DFT results

compound; symmetry; case; functional; average volume per atom [A^3/atom]
Al₂ZrS₅; I4̄, no. 82; -; r2SCAN+rVV10; 20
SrZn₂AsP; Pnma, no. 62; -; r2SCAN meta-GGA; 21
Cu₃Si₃B₂; P1, no. 1; non-spin-polarized; r2SCAN meta-GGA; 13
Mo₃C₂H; P6̄2m, no. 189; -; r2SCAN meta-GGA; 10